Computed values

crystal	symmetry	system	method	remark	result	observed
LaScCu4	P6/mmm, hexagonal	-	r2SCAN+rVV10	-	cell volume per atom 17.7 A^3/atom	-
GaF3 (gallium(III) fluoride)	Cmcm, orthorhombic	neutral F vacancy defect (site 2 of 4), 24-atom host supercell	r2SCAN+D4	-	theoretical width of the largest electronic gap close to E_F 4.110 eV; theoretical HOMO-LUMO energy gap ΔE_HL 0.561 eV	undoped GaF3 (rhombohedral, R-3c): band gap = 9.6 eV
VCo2Ga	Fm-3m	(110) surface, 6.0 Å film	DFT-r2SCAN	doubtful	work function φ 4.70 eV	-
MnFeAu4Ag12	P-1	-	DFT-HSE06	-	density of states within about 0.4 eV of the Fermi energy 0.248 states/eV per atom; spin polarization ratio near the Fermi energy -9.26 %; max. atomic spin moment m_s 4.552 μ_B	-
LiFePb2O6	R3, rhombohedral	-	MS-B86bl	doubtful: the cell isn't fully relaxed	cell volume per atom 11.9 A^3/atom	-
chalcopyrite zinc germanium diphosphide	-	Co substitutional on Ge, 1 of 8 replaced	DFT (LDA)	doubtful: the moment doesn't fit the electron count, so bands are partly filled on this k-mesh	net μ_spin per cell 0.780 μ_B; max. atomic spin moment m_s 0.468 μ_B	-
InGa4Al	C2/m	(100) surface, 13.5 Å film	WC	-	work function φ 3.86 eV	-
Ga2BAs2Sb	Cm, monoclinic	C substitutional on B, 1 of 5 replaced	DFT-HSE06	-	theoretical width of the largest electronic gap close to E_F 0.677 eV; theoretical HOMO-LUMO energy gap ΔE_HL 0.000 eV	-
Sc4PS4	I4/m, tetragonal	(110) surface, 17.3 Å thick layer	HSEsol	-	theoretical energy band gap 0.00 eV	-
PdNiAu2Sn4	P2/m, monoclinic	Ge substitutional on Sn (6-fold site), 1 of 16 replaced	BEEF-vdW	-	density of states within about 0.4 eV of the Fermi energy 0.414 states/eV per atom	-
NbSn4S6Se4	P3m1, trigonal	Br substitutional on S (site 2 of 6), 1 of 24 replaced	optB88-vdW	-	density of states within about 0.4 eV of the Fermi energy 0.247 states/eV per atom	-
La3CoGaS7	P63	neutral S vacancy (site 3 of 3), 24-atom cell	AM05	doubtful: the moment doesn't fit the electron count, so bands are partly filled on this k-mesh	theoretical width of the largest electronic gap close to E_F 0.256 eV; theoretical HOMO-LUMO energy gap ΔE_HL 0.000 eV	-
BiGaO3	Pmc2_1, orthorhombic	(010) surface, 5.9 Å thick layer	HISS	-	theoretical lowest direct band-gap energy E_dir 3.736 eV	-
SrBeAsH	P3m1, trigonal	-	DFT-PBEsol	-	ΔH_f -0.77 eV/atom	-
Li2MnZrSe4	P2/m, monoclinic	neutral Zr-on-Li antisite defect (site 1 of 2), 32-atom host supercell	DFT-PBEsol	not the ground state	density of states within about 0.4 eV of the Fermi energy 0.266 states/eV per atom; spin polarization ratio near the Fermi energy 1.04 %; net μ_spin per cell 18.54 μ_B; max. atomic spin moment m_s 4.215 μ_B	-
U2N2Te	I4/mmm, tetragonal	(101) surface, 3.7 Å thick layer	DFT-r2SCAN	-	theoretical energy band gap 0.00 eV	-
LiCd2GaSeS3	Cm	-	DFT-HSE06	doubtful: it includes the strain energy of another functional's geometry	energy relative to the composition-weighted average of LiCd2GaS4 and LiCd2GaSe4 in their I-42m forms 3.522 meV atom⁻¹	-
RuPtNiAl3	P4mm, tetragonal	(110) surface, 8.6 Å thick layer	DFT-r2SCAN	-	surface energy σ 1.71 J m-2	-
Cs2PdHgCl6	I4/mmm	(100) surface, 11.1 Å film	HSE03	-	theoretical lowest direct band-gap energy E_dir 2.477 eV	-
Cs2AgGaCl6	Fm-3m, cubic	(110) surface, 14.3 Å thick layer	DFT-r2SCAN	-	surface energy σ 0.23 J m-2	-
HfTi6Sn4	R-3m, rhombohedral	(10-11) surface, 14.3 Å thick layer	HISS	-	work function φ 3.79 eV	-
YScSi	I4/mmm, tetragonal	(100) surface, 8.3 Å thick layer	DFT-r2SCAN	-	work function φ 3.28 eV	-
NbS (niobium(II) sulfide)	P-3m1, trigonal	Mo substitutional on Nb, 1 of 18 replaced	SevenNet-l3i5 (machine-learned potential)	-	ΔE_sub 1.14 eV	-
ZrS2I2	-	Se substitutional on I in a sheet, 1 of 12 replaced	DFT-HSE06	-	ΔE_sub 1.40 eV	-